DFT results

Task: estimate the r2SCAN meta-GGA result for intermetallic Hf2Nb2Al3 (P6/mmm) (at the lattice parameters of Hf2Zr2Al3).
Answer: density of electronic states g(E) within roughly 0.2 eV on either side of the Fermi level 0.722 states/eV per atom

Task: estimate the HSE12 result for intermetallic Sr2CaAl3 (P4/mmm) (at the lattice parameters of Sr2CaMg3).
Answer: theoretical band gap 0.0 eV

Task: estimate the HSE06 hybrid DFT result for AgIn2PSe2 (I-4m2) (-0.5% isotropic strain within the (001) plane).
Answer: average volume per atom 27 Å^3/atom

Task: estimate the r2SCAN meta-GGA result for PbSeSnTe (C2/m).
Answer: lattice parameter a 14.78 angstrom, lattice parameter b 4.435 angstrom, lattice constant c 7.644 angstrom, ρ_calc 7.163 g/cm3, mean nearest-neighbour distance 3.087 angstrom and cell angle beta (conventional cell) 99.70 deg

Q: What does DFT-LDA give for MoPt (Pmma) (-2.4% biaxial strain in the (010) plane)?
A: The density of electronic states g(E) within roughly 0.2 eV on either side of the Fermi level is 0.785 states/eV per atom, the average band velocity magnitude at E_F is 3.445 10⁵ m/s, the energy relative to the unstrained structure is 34.93 meV per atom and the half-trace of the in-plane stress tensor (compression negative) is -15.75 GPa.

Q: What does PET-OMat-S (machine-learned potential) give for beryllium zinc sulfide (BeZn3S4) (P-43m) (uniaxial strain ε = +0.8% along [001])?
A: The average volume per atom is 19 Å^3/atom.

Q: What does DD-r²SCANH give for CO2 (C2) ((001)-plane biaxial strain: -3%, cell clamped out of plane)?
A: The theoretical direct band gap is 12.92 eV.

Q: What does r2SCAN meta-GGA give for zinc hafnium oxide (Zn2HfO4) (C2/m) (+1% isotropic strain within the (010) plane)?
A: The energy relative to the unstrained structure is 1.910 meV per atom and the half-trace of the in-plane stress tensor (compression negative) is 2.425 GPa.

Task: estimate the PET-MAD-S 1.6 (machine-learned potential) result for lanthanum rhodium lead silicide (La4Rh4PbSi3) (I4mm) (remark: without LO-TO splitting).
Answer: ω_max(Γ) 294 cm^-1

Q: What does HSE06 hybrid DFT give for calcium magnesium selenide (Ca2MgSe3) (Immm)?
A: The theoretical band gap is 3.3 eV.

Task: estimate the GGA-PBEsol result for Ag2NaRbSe2Te4 (C2).
Answer: average volume per atom 30 Å^3/atom

Task: estimate the evGW@r²SCAN result for Ca3N2 (P-3m1).
Answer: theoretical band gap 3.1 eV
Experiment gives Ca3N2 (α, anti-bixbyite, Ia-3) a band gap of 1.55 eV.